DFT (PBE) gives a thin film exposing the (10-10) face of GaN (ca. 11 Å thick, outermost gallium exchanged for scandium) an ionization energy of 3.5 eV.
DFT (r2SCAN) predicts that a 2D sheet of Sn₃S₂Se₄ has an ionization energy of 6.5 eV.
DFT (LDA) gives tetragonal WO₃ (100) in No. 130 (5.3 Å thick film) an ionization energy of 8.5 eV.
DFT (r2SCAN) gives ordered Mg₀.₂Zn₀.₈S (11-20) in No. 160 (7.8 Å thick film) an ionization energy of 6.4 eV.
PBE+D3 gives ordered Sn₀.₅Si₀.₅O₂ (100) in No. 113 (4.5 Å thick film) an ionization energy of 8.1 eV.
DFT (r2SCAN) predicts that the (11-20) surface of RbYS2 in R-3m (4.1 Å film) has an ionization energy of 5.4 eV.
hybrid DFT (HSE06) predicts that the (001) surface of rutile GeO2 in P42/mnm (7.2 Å film) has an ionization energy of 8.4 eV.
DFT (LDA) gives scheelite-type ZrGeO₄ (001) (5.3 Å thick film) an ionization energy of 7.7 eV.